{"formula": "gas-phase reaction SnH3(NiPr2) → SnH4 + iPrN=CMe2", "xc": "CCSD(T)//PBE0-D3(BJ)", "remark": "not checked against measurements", "one-step enthalpic barrier at 298 K [kJ/mol]": 242.5}
{"formula": "amorphous SiO2 surface with 4.1 OH groups per nm²", "case": "band of the symmetric C-H stretch of CH2 bonded to C and N (mixed with the symmetric C-H stretch of CH3 bonded to N; 2 modes per cell) at the reacting site before the step O-H* + O-Hf(NEtMe)3* → (O)2Hf(NEtMe)2* + HNEtMe (earlier: Hf(NEtMe)4 binds at O-H and loses NEtMe as HNEtMe), cell area 1.5 nm²", "xc": "rev-vdW-DF2", "remark": "such values missed their lab check in r2SCAN+rVV10; one small patch, and a learned potential made the glass", "intensity-weighted band center in the harmonic approximation [1/cm]": 2856}